Computed values

[PBEsol+DMFT] Co2NiRu (11-20) surface [P-6m2], 3.8 Å film: largest lasting moment of a d shell in the paramagnet = 1.568 μB, largest instantaneous moment of a d shell = 1.875 μB, mass enhancement of the quasiparticles = 5.142
[LAK] BaSrAgSbO6 [I-4]: volume = 14.4 Å³ per atom
[DFT-PBEsol] Ir3La2Mn [R-3m], substitutional silver impurity at the iridium site (Ag_Ir), 1 in 12: density of states within about 0.4 eV of the Fermi level = 0.707 states/eV per atom, spin polarisation near the Fermi level = -8.07 %, net spin moment of the cell = 11.39 μB, largest spin moment on one atom = 2.948 μB
[AM05] Sr3Sc4O9 [R3], Hg substituting for Sc (site 2 of 4), 1 in 8 (remark: doubtful: it includes the strain energy of another functional's geometry): substitution energy = 9.27 eV
[DFT-HSE06] TiAl [P3m1]: density of states within about 0.4 eV of the Fermi level = 0.644 states/eV per atom
[r2SCAN+SOC] Rh5W3 [Amm2], neutral missing tungsten atom (V_W) (site 3 of 3), 32-atom cell: density of states within about 0.4 eV of the Fermi level = 0.761 states/eV per atom
[DFT-HSE06] AlIn5 [Cmmm] (remark: doubtful): density of states within about 0.2 eV of the Fermi level = 0.324 states/eV per atom
[CAM-B3LYP] ordered Ag2GeS2Te0.5Se0.5 [Cm] (remark: doubtful: it includes the strain energy of another functional's geometry): energy of mixing from Ag2GeS2Se and Ag2GeS2Te in the Cmc21 structure = 3.977 meV/atom
[DFT-r2SCAN] LaRhSn [P31m], substitutional gallium impurity at the tin site (Ga_Sn), 1 in 9: density of states within about 0.4 eV of the Fermi level = 0.590 states/eV per atom
[DFT-r2SCAN] Al3V2 [C2/m], neutral vanadium-on-aluminum antisite (14-fold site), 30-atom cell: density of states within about 0.4 eV of the Fermi level = 0.544 states/eV per atom
[DFT (LDA)] La2PdCuGe2 [P-6m2], (11-20) surface, 4.3 Å film: density of states within about 0.2 eV of the Fermi level = 1.128 states/eV per atom
[DFT-PBEsol] Cu2H3KO10Se2 [C2/m], neutral missing hydrogen atom (V_H) (2-fold site), 36-atom cell: largest spin moment on one atom = 0.454 μB
[r2SCAN+rVV10] Pt3S4SeTe, neutral tellurium-on-selenium antisite (Te_Se) in a sheet, 36-atom cell (remark: doubtful): electron affinity = 4.01 eV
[mBEEF] orthorhombic perovskite scandium aluminate: calculated smallest direct gap = 5.450 eV
[DFT-PBEsol] CuNb2Ti (110) surface [P4mm], 6.9 Å film: density of states within about 0.2 eV of the Fermi level = 1.080 states/eV per atom
[DFT-r2SCAN] Ag2GaSc4Zn (11-20) surface [R-3m], 11.8 Å film: mean distance to the nearest neighbour = 2.854 Å, distance between the film's outermost nuclei = 9.738 Å, shortest distance between two atoms = 2.761 Å